Simulation summary

Q: What does HSE06 give for MnNiSe$_{3}$ (R$\bar{3}$, No. 148) (remark: not the ground state; doubtful)?
A: The largest spin moment on one atom is 3.735 μB.

Q: What does optB88-vdW give for neutral interstitial F ($\mathrm{F_{i}}$) in Cu$_{3}$O$_{4}$Sr (Pm$\bar{3}$n, No. 223) (supercell of 32 atoms)?
A: The density of states within about 0.4 eV of the Fermi level is 0.436 states/eV per atom.

Q: What does r2SCAN give for a neutral Hg vacancy defect (VHg) in CdHg$_{2}$Ti (P4/mmm, No. 123) (supercell of 32 atoms)?
A: The mean outward shift of the defect site's first shell of neighbours is -0.065 Å and the largest shift of a host atom is 0.153 Å.

Q: What does HSE06 give for In-site Zn (ZnIn) (next to 1 In and 11 Pd) in In$_{3}$Pd$_{13}$ (Amm2, No. 38) (1 in every 6 substituted)?
A: The substitution energy is 0.67 eV.

Q: What does HISS give for Bi-site Lu (LuBi) in α-Bi$_{2}$Se$_{3}$ (1 in every 14 substituted)?
A: The calculated widest gap near the Fermi level is 1.183 eV and the calculated gap between filled and empty levels is 1.183 eV.
In experiments on undoped Bi2Se3 (tetradymite, R-3m), the band gap is 0.27 eV (298 K).

Task: estimate the HSE06 result for Cu$_{2}$P(1 1 1) (Fm$\bar{3}$m, No. 225) (12.5 Å thick film).
Answer: work function 4.91 eV

Task: estimate the PBEsol+D3 result for GeN$_{8}$Si$_{4}$Sn (Pm, No. 6).
Answer: hole mass (harmonic mean over directions) 1.278 m_e and energy of mixing from GeSi2N4 and SnSi2N4 in the P21/m structure 22.55 meV/atom

Task: estimate the PBEsol result for Bi$_{3}$CuGeSe$_{7}$ (P6$_{3}$, No. 173).
Answer: electron effective mass 0.30 electron masses

Task: estimate the PBEsol result for a neutral Ni-on-Pt antisite in YPt2Ni3 (P6/mmm) (36-atom cell).
Answer: mean outward shift of the defect site's first shell of neighbours -0.050 Å and largest shift of a host atom 0.051 Å

Q: What does PBEsol give for a film with its surfaces parallel to the (11$\bar{2}$0) planes of Ag$_{2}$Ca$_{2}$Ge$_{2}$La (ca. 11 Å thick, in the ordered crystal's own setting)?
A: The lattice constant a is 7.903 Å, the lattice constant b is 9.577 Å, the mean distance to the nearest neighbour is 2.798 Å and the height between the outermost atoms is 9.681 Å.

Task: estimate the PET-OMat-S (machine-learned potential) result for a neutral V vacancy in V3Mo3Sn2 (R32) (32-atom cell, from the pure elements).
Answer: formation energy 2.10 eV

Q: What does HSE06 give for NiPtScSn(1 1 0) (F$\bar{4}$3m, No. 216) (6.8 Å thick film) (remark: doubtful: it includes the strain energy of another functional's geometry)?
A: The surface energy is 1.24 J/m².

Q: What does HSE06 give for a neutral Se vacancy in Na2Ga2O2SSe (Pm) (32-atom cell)?
A: The calculated widest gap near the Fermi level is 2.971 eV and the calculated gap between filled and empty levels is 2.971 eV.

Q: What does HSE06 give for a sheet of NbS2Br2?
A: The ionization energy is 6.30 eV.

Task: estimate the BEEF-vdW result for Pt-site Ni (NiPt) in PtRu (C2/m, No. 12) (1 in every 18 substituted).
Answer: density of states within about 0.4 eV of the Fermi level 1.055 states/eV per atom

Task: estimate the r²SCAN+rVV10 result for BeCdSi2P4 (Ama2) (remark: doubtful: it includes the strain energy of another functional's geometry).
Answer: formation energy -0.20 eV per atom

Task: estimate the r2SCAN result for Co-site Mo (MoCo) in CoTa$_{2}$ (I4/mcm, No. 140) (1 in every 8 substituted).
Answer: density of states within about 0.4 eV of the Fermi level 0.934 states/eV per atom

Q: What does rev-vdW-DF2 give for Ag$_{2}$In$_{3}$ (C2/m, No. 12)?
A: The density of states within about 0.2 eV of the Fermi level is 0.365 states/eV per atom.

Q: What does LDA give for HfNbRh6 (P-6m2)?
A: The density of states within about 0.4 eV of the Fermi level is 0.849 states/eV per atom.

Q: What does optB88-vdW give for a neutral Co vacancy defect (VCo) in Co$_{2}$Fe$_{9}$Pt (P4/mmm, No. 123) (supercell of 24 atoms)?
A: The density of states within about 0.4 eV of the Fermi level is 0.767 states/eV per atom, the spin polarisation near the Fermi level is -29.85 %, the net spin moment of the cell is 53.38 μB and the largest spin moment on one atom is 2.768 μB.

Q: What does SevenNet-0 (machine-learned potential) give for a neutral As antisite on the Ga site (AsGa) (site 4 of 4) in As$_{4}$Ga$_{4}$InN (Cm, No. 8) (relative to the pure elements, supercell of 30 atoms)?
A: The formation energy is 1.04 eV.

Q: What does SevenNet-l3i5 (machine-learned potential) give for BSi2P (I-42d)?
A: The shear modulus (Hill average) is 46.45 GPa, the Young's modulus (Hill average) is 120.4 GPa, the elastic constant C11 is 146.6 GPa, the elastic constant C12 is 76.69 GPa, the elastic constant C13 is 75.26 GPa and the elastic constant C33 is 138.9 GPa.

Q: What does r2SCAN give for In3GaAs4 (Amm2)?
A: The lattice constant a is 4.239 Å, the lattice constant b is 16.94 Å and the lattice constant c is 12.02 Å.

Q: What does PBEsol give for BCo(1 1 0) (Pnma, No. 62) (3.9 Å thick film)?
A: The magnetic moment is 0.16 μB per atom.

Q: What does PET-OMat-S (machine-learned potential) give for CoCu$_{2}$Ni$_{3}$(1 0 0) (Pmn2$_{1}$, No. 31) (3.7 Å thick film)?
A: The surface energy is 2.16 J/m².

Q: What does r2SCAN give for HHf$_{3}$O$_{8}$Sr$_{3}$ (I4/mcm, No. 140) (middle pair)?
A: The shortest distance between the two H atoms is 4.097 Å.

Task: estimate the PBEsol+D3(BJ) result for a neutral Te vacancy defect (VTe) (site 1 of 3) in SeTeZn$_{2}$ (Cm, No. 8) (supercell of 36 atoms).
Answer: calculated widest gap near the Fermi level 1.264 eV and calculated gap between filled and empty levels 1.264 eV
In experiments on undoped ZnSe0.5Te0.5 (alloy, F-43m), the band gap is 2.12 eV.

Task: estimate the r²SCAN+D3(BJ)-ATM result for C$_{4}$MoNb$_{2}$Ti(1 0 0) (I$\bar{4}$m2, No. 119) (11.0 Å thick film).
Answer: density of states within about 0.2 eV of the Fermi level 0.405 states/eV per atom

Task: estimate the MS1 result for Fe-site Ag (AgFe) in Ba$_{2}$FeO$_{6}$W double perovskite (Fm$\bar{3}$m, No. 225) (1 in every 4 substituted).
Answer: density of states within about 0.4 eV of the Fermi level 0.196 states/eV per atom, spin polarisation near the Fermi level -81.11 %, net spin moment of the cell 12.94 μB and largest spin moment on one atom 3.885 μB

Q: What does HSE06 give for MgRuIrSn (F-43m)?
A: The density of states within about 0.4 eV of the Fermi level is 0.234 states/eV per atom.

Task: estimate the HISS+SOC result for GaMg$_{2}$PtSr(1 0 0) (I4mm, No. 107) (6.6 Å thick film).
Answer: calculated band gap 0.00 eV

Task: estimate the HSE06 result for Si-site In (InSi) (site 6 of 8) in GeSi$_{11}$ (Fmm2, No. 42) (1 in every 33 substituted) (remark: doubtful: the cell may not be fully relaxed).
Answer: calculated widest gap near the Fermi level 0.582 eV